r2SCAN gives a Cr–Zn defect pair (Crᵢ–Zn_Si) in diamond cubic elemental silicon (energetically preferred configuration in each charge state) an E(0/-1) - E_VBM of 0.67 eV, a pressure coefficient of ε(0/-1) − E_V of -1 meV/GPa and a pressure coefficient of the depth of the (0/-1) charge transition level below the conduction band edge of -16 meV/GPa.

rev-vdW-DF2 gives the transition state for N penetration into the Rh(100) surface (5.2 N nm⁻² adsorbed layer with 3 atoms per cell, most weakly bound atom, between its lowest-energy site at depth 0 to 2.15 Å and that at depth 2.15 to 4.3 Å, other atoms of the layer left on the surface) a max. host atom displacement (combined effect of all N in the cell) of 0.86 Å and a host-lattice strain energy per cell due to all N atoms of 2.72 eV.

LC-ωPBE-D3(BJ)/SMD//B3LYP-D4 gives the aqueous cleavage of the Si-H bond of Si-H at a corner of a ten-atom cage cut from silicon and capped with H, as on a (111) face (a cluster model of silicon) by HF2⁻ with NH4⁺ (reactants plus 3 explicit H2O, preformed etchant complex conc. 1 M, direct non-adduct route) (remark: this method missed its lab check) an activation free energy at 25 °C (largest rise from the reactants or any earlier minimum) of 136.1 kJ mol⁻¹ and a log10(k_Eyring/s⁻¹) per bond at 25 °C with 1 mol/L pre-associated etchant of -11.0.

DD-r²SCAN gives N on O's site next to a vacancy of Zn in InGaZnO4 (P2/m) (with its cations ordered, on the O site with 2 Ga + 2 Zn neighbours at a mean 1.99 Å, net spin 1 μB at charge +2 and 2 μB at charge +1, in a metastable form at charge +2) (remark: the same atoms are lower as another defect) an E(+2/+1) - E_VBM of 1.69 eV and an E_CBM - E(+2/+1) of 2.39 eV.

HSE06 on r²SCAN geometries gives the metal atom (of those within 4 Å) whose 1s level changes most at interstitial H (charge +1) in a-GaZnO (Ga:Zn = 5:1) (remark: such values missed their lab check; a learned potential made the glass; some sites include a lasting rearrangement of the glass) an average absolute value of e²qQ/h (C_Q) for ⁶⁷Zn at 11 such sites occupied by zinc of 27.1 MHz, a smallest magnitude of C_Q = e²qQ/h for ⁶⁷Zn among 11 sites where the species is Zn of 12.0 MHz, a maximum absolute nuclear quadrupole coupling constant C_Q of zinc-67 among 11 sites where that atom is zinc of 46.2 MHz, a ⁶⁷Zn C_Q magnitude std. dev. (1σ, 11 Zn sites) of 12.7 MHz, a ⟨abs(C_Q)⟩ of ⁶⁷Zn over 3 sites bonded to 3 O of 42.7 MHz and a ⟨abs(C_Q)⟩ of ⁶⁷Zn over 5 sites bonded to 4 O of 25.9 MHz.

HSE06 gives interstitial H near the orthorhombic HfO₂(100)/amorphous SiO₂ interface (6.4 Å into the amorphous SiO2 from interface 1, bonded to 1 O at charge +1, bonded to 1 Si at charge -1, Fermi level at the VBM of orthorhombic HfO2, against H2 molecules) (remark: one site in one model; not checked against measurements) a defect formation energy in charge state +1 of -2.44 eV.

HSE06 gives an Ir-for-Si substitution in β-trisilicon tetranitride (P6₃/m) (charge -1, spin 1, about Cs symmetry, nucleus: Si with 4 N at 1.66 to 1.73 Å, 3.17 Å from the atom with the most spin) (remark: the ground state is unsure; the isotropic part lacks core polarization) an eigenvalue of A(²⁹Si) closest to zero of -0.68 MHz, a median-magnitude eigenvalue of A(²⁹Si) of -2.04 MHz and a ²⁹Si HF tensor principal value A_ii (largest in magnitude) of -2.98 MHz.

PBEsol gives a one-layer AlInSeTe₂ sheet isostructural with α-In₂Se₃, atomic layers Te-Al-Se-In-Te counted from the bottom (polarization-flipped form with the fourfold metal on top, at the lattice of the polar form with the fourfold metal at the bottom) (remark: not checked against measurements; the gap closes away from the polar form, so it's sensitive to the k-mesh) an energy relative to the polar form of 115.10 meV per 5-atom cell.

HSE06 gives a Sc-for-La substitution in hexagonal lanthanum(III) oxide (charge -1, spin 1/2, about Cs symmetry, nucleus: La with 7 O at 2.36 to 2.87 Å, 3.8 Å from the atom with the most spin, mean of 2 alike) (remark: hardly checked against measurements for such a metal; the cell is far too small for this state; the orbital term is left out, and may be large; the isotropic part lacks core polarization) an A_iso(¹³⁹La) of -8.34 MHz and an axial component T of the ¹³⁹La A-tensor (A∥ = a_iso + 2T) of 3.36 MHz.

LAK on r²SCAN geometries gives an O atom (bonded to 2 In, 1 Ga and 1 Zn; to 1 In, 1 Ga and 2 Zn without the defect; 3.95 Å from the defect) at interstitial H (charge +1; as a hydroxyl; nearest metals Zn at 2.3 Å, In at 2.6 Å, Ga at 2.8 Å, Zn at 2.9 Å and Ga at 2.9 Å) in In-Ga-Zn oxide (amorphous, 1:3:2 metal atomic ratio) (remark: such values missed their lab check; a learned potential made the glass; includes a lasting rearrangement of the glass) a ¹⁷O QCC (C_Q) of 2.95 MHz.

HSE06 gives the nitrogen vacancy with an added hydrogen atom near the interface of Si₃N₄ deposited on the polar faces of GaN (distance from interface 1 1.4 Å, within GaN, (0001) Ga-face in contact with Si₃N₄) (remark: one site in one model; the passivant doesn't stay bonded at the defect; its depth differs with its charge) a M_tot (spin) for charge state +2 of 0.00 μ_B, a nearest-neighbor distance of the H atom, to N, charge state +2 of 1.032 Å and an IAO atomic charge of H for the defect in charge state +2 of 0.31 e.

RPBE//rev-vdW-DF2 gives WF adsorbed on Si-terminated tetragonal WSi2(112) precovered with 9.6 O per nm² (1.24 nm² cell) (remark: the same calculation in rev-vdW-DF2 missed its lab check on clean surfaces; the surface itself rearranges; the layer rearranges into a lower form than its reference; an adsorbed state may be short-lived; the search may have missed a lower arrangement of the layer; may include a further rebuilding of the surface) a formation energy (reference species: W(s), HF(g), H₂(g)) of -0.08 eV and a change in adsorbate binding energy from the clean surface (positive = weakened, negative = strengthened) of 0.75 eV.